Calculated properties

Formula & Symmetry & Case & measured & Method & Remark & Result \\
\hline
NbS$_3$TeTi & P3m1 & - & - & rVV10 & - & bulk elastic modulus 44 GPa \\
scandium aluminum nitride ScAl$_2$N$_3$ & P3m1 & at 16 GPa & - & DFT-HSE06 & - & calculated electronic band gap 4.2 eV \\
ordered In$_{0.5}$Al$_{0.5}$N & Cm & - & In0.5Al0.5N (alloy, wurtzite, P63mc): optical gap = 2.56 eV (film, sputtered on sapphire, degenerate n-type 10^20-10^21 cm-3, Burstein-Moss shifted) & DFT-r2SCAN & - & calculated electronic band gap 1.6 eV \\
barium zinc tin arsenide Ba$_2$Zn$_2$SnAs & P-6m2 & - & - & AM05 & - & E$_f$ -0.6 eV atom⁻¹ \\
ordered AlTe$_{0.25}$Se$_{0.25}$S$_{0.5}$ & R3m & at 1 GPa & - & r2SCAN+D3(BJ) & - & volume change -3.184 % \\
calcium ruthenium oxide CaRuO$_4$ & I4$_1$/a & - & - & MACE-MPA-0 (machine-learned potential) & - & G$_{Hill}$ 18.41 GPa; Young's modulus E in the Hill approximation 50.23 GPa; ν$_H$ 0.364; v$_L$ (polycrystal) 4.545 km s⁻¹; v$_t$ (polycrystal) 2.099 km s⁻¹; elastic-constant Debye temperature T$_D$ 295.0 K \\
Ge$_3$Si$_2$Zr & P3m1 & - & - & DFT-PBEsol & - & N(E) within ~0.4 eV of E$_F$ 0.460 states/eV per atom \\
intermetallic Co$_2$NiSn$_2$ & R3m & - & - & r2SCAN+rVV10 & doubtful: it includes the strain energy of another functional's geometry & E$_f$ 0.3 eV atom⁻¹ \\